Calculated properties

Formula	Space group	Case	Functional	Remark	Computed minimum direct energy gap [eV]
CdLuNO	Pmma	on the lattice of MgLuNO	r2SCAN+D4	-	1.138
BeZnSn2As4	I-4	-	DFT-HSE06	-	1.164
BiTeO	I4/mmm	-	DFT-HSE06	doubtful	0.993
AgCNS	C2/c	at 8 GPa	MN15	-	5.107